Calculated properties

MACE-MPA-0 (machine-learned potential) gives CuAu-I ordered InGaAs2 (P-4m2) a cell volume per atom of 26.8 Å3/atom.